Calculated properties

At the r²SCAN level, SrGa₂Si₂ (strontium gallium silicide) (P3̄m1) shows an average volume of strontium atoms by Bader partitioning of 19.6 Å3, an average volume of gallium atoms by Bader partitioning of 19.1 Å3 and an average volume of silicon atoms by Bader partitioning of 27.2 Å3. At the r²SCAN level, intermetallic Au₈Al (I4/mmm) shows an ωp of 7.20 eV, a Fermi velocity vF (rms) of 10.8 ×10⁵ m/s, an electrical resistivity times electron MFP of 10.7 ×10⁻¹⁶ Ω m², an ωp,min of 7.07 eV, a largest principal plasma frequency of 7.46 eV and a resistivity × MFP along the best axis of 9.88 ×10⁻¹⁶ Ω m². According to r2SCAN+rVV10, Ca3Au2Bi3 (Cmcm) has a density of states at the Fermi level of 0.33 per eV per atom. According to r²SCAN, intermetallic Nb₆VAu (Cmmm) has a partial DOS of Nb 4d states at EF per eV and Nb atom of 0.79, a partial DOS of V 3d states at EF per eV and V atom of 1.14 and a partial DOS of Au 5d states at EF per eV and Au atom of 0.29. According to r²SCAN, intermetallic Zr₃CoCu₂ (Cmmm) has an intensity reflection coefficient at 450 nm of 42 %, an intensity reflection coefficient at 550 nm of 47 %, an intensity reflection coefficient at 633 nm of 51 % and an intensity reflection coefficient at 650 nm of 52 %. According to r2SCAN+rVV10, Sr2PdAuSb2 (P-6m2) has a first-neighbor distance r(Au–Sb) of 2.65 Å, a first-neighbor distance r(Pd–Sb) of 2.65 Å and a first-neighbor distance r(Sr–Pd) of 3.43 Å. According to r2SCAN+rVV10, intermetallic Ba₄Rh₂AgZn (P6̄m2) has a shear modulus μ of 4.7 GPa, a tensile modulus of 13.2 GPa, a lateral contraction ratio ν of 0.40, a crystallographic density Dx of 5.17 g/cm^3, a modulus of hydrostatic compression of 18.2 GPa and an AU of 8.3. At the r²SCAN level, intermetallic NiIr₂Zn₈ (Immm) shows a spectral width of the hyperbolic regime of 0.00 eV and an average interband ε₂ between 800 and 2500 nm of 37. At the r²SCAN level, Ca8Ag2Bi (C2/m) shows an average volume per atom of 33.8 A^3/atom. According to r²SCAN, intermetallic MgZr₂Sn (I4/mmm) has an ωp of 3.94 eV, a Fermi velocity vF (rms) of 4.97 ×10⁵ m/s, an electrical resistivity times electron MFP of 16.5 ×10⁻¹⁶ Ω m², an ωp,min of 2.39 eV, a largest principal plasma frequency of 4.51 eV and a resistivity × MFP along the best axis of 12.9 ×10⁻¹⁶ Ω m². At the r2SCAN+rVV10 level, C18H14N4O2S (P-1) shows an average volume of carbon atoms by Bader partitioning of 9.9 Å3, an average volume of hydrogen atoms by Bader partitioning of 6.2 Å3, an average volume of oxygen atoms by Bader partitioning of 16.3 Å3, an average volume of nitrogen atoms by Bader partitioning of 12.4 Å3 and an average volume of sulfur atoms by Bader partitioning of 23.7 Å3. At the r²SCAN level, intermetallic BaRhPt₂Ga₄ (R3̄m) shows a B0 of 89 GPa. At the r²SCAN level, tetragonal Y₂Ge₂O₇ shows a conduction-band effective mass parallel to the ab plane of 0.55 m₀ and an electron effective mass along c of 0.39 m₀. According to r²SCAN, PbMoO₆Se (P1̄) has a B0 of 49 GPa. According to r2SCAN+rVV10, ordered PbI₁.₅Cl₀.₅ (P3̄m1) has an energy above the convex hull of 42 meV per atom, an atomisation energy per atom of 2.86 eV per atom, a crystallographic density Dx of 5.67 g/cm^3 and a formation enthalpy with spin-orbit coupling of -0.786 eV per atom. At the r²SCAN level, intermetallic TiV₂Rh₅ (Pbam) shows a ⟨q_Bader⟩(Ti) of 1.52 e, a ⟨q_Bader⟩(V) of 1.21 e and a ⟨q_Bader⟩(Rh) of -0.79 e. According to r²SCAN, YSc₂MgC (yttrium scandium magnesium carbide) (P4/mmm) has a ⟨q_Bader⟩(Y) of 1.35 e, a ⟨q_Bader⟩(Sc) of 1.35 e, a ⟨q_Bader⟩(Mg) of -1.56 e and a ⟨q_Bader⟩(C) of -2.49 e. At the r²SCAN level, MgMn2S4 (I41/amd) shows an average volume per atom of 19.6 A^3/atom. At the r²SCAN level, Rh3Zn (Cmmm) shows an average volume of rhodium atoms by Bader partitioning of 14.7 Å3 and an average volume of zinc atoms by Bader partitioning of 10.5 Å3. At the r2SCAN+rVV10 level, C₈H₂₀N₆O₄S₂ (P1̄) shows a me* at 17° from [11̄0] of 3.4 m₀ and an effective electron mass at 19° to the a direction of 4.7 m₀. According to r²SCAN, Sc8Sn (I4/mmm) has a ⟨q_Bader⟩(Sn) of -2.47 e. According to r²SCAN, Ir₂BaGeAs (I4mm) has a first-neighbor distance r(Ir–As) of 2.44 Å, a first-neighbor distance r(Ir–Ge) of 2.46 Å and a first-neighbor distance r(Ba–As) of 3.46 Å. At the r2SCAN+rVV10 level, Li2TlReBr8 (P-1) shows a magnetic moment per atom of 0.00 μB/atom. At the HSE06 level, Cs₃NaPt₂(CN)₈·3H₂O (C2/c) shows a computed minimum vertical gap between the valence and conduction bands of 3.17 eV, a computed band gap with SOC of 2.99 eV and a computed minimum direct band gap with spin-orbit coupling of 2.99 eV. At the r²SCAN level, the 99Ru nuclear gamma resonance (NGR) spectrum of Y₂Ru₃Si₅ (yttrium ruthenium silicide) (Ibam) shows an average Mössbauer isomer shift (IS) referenced to ruthenium metal of -0.27 mm/s. At the r²SCAN level, intermetallic PdPtCu₂ (Fm3̄m) shows an average volume of palladium atoms by Bader partitioning of 15.0 Å3, an average volume of platinum atoms by Bader partitioning of 17.7 Å3 and an average volume of copper atoms by Bader partitioning of 10.3 Å3. At the r2SCAN shifted to the HSE06 gap level, AgScS2 (R3m) shows a n∞ of 2.62, an electronic dielectric constant of 6.87, a n(589 nm) of 2.86, an optical birefringence (λ → ∞) of 0.112, a Δn(589 nm) of 0.127 and a direct absorption onset at α = 1 μm⁻¹ of 3.16 eV. According to r²SCAN, YAgOTe (P4/nmm) has a splitting of the top two valence bands of 0.00 eV. At the r²SCAN level, intermetallic LaNiSn₂ (Cmcm) shows a CIELAB lightness of 74, a colour parameter a* of 2, a CIE b* of 2 and a C* value in CIELAB color space of 3. According to r²SCAN, Y2Ni4CuSb3 (P-4m2) has a volume-normalized absorption cross section of a small nanosphere in water (400–700 nm) of 19 μm²/μm³ and a volume-normalized absorption cross section of a small nanosphere in water (700–1350 nm) of 7.5 μm²/μm³. At the r2SCAN+rVV10 level, Laves phase Bi₂Cs (Fd3̄m) shows a computed energy band gap of 0.00 eV. As measured, it has a band gap of 0 eV (a metal, no gap). At the r²SCAN level, HfInCuTe₂S (Cmcm) shows a splitting of the top two valence bands of 0.05 eV.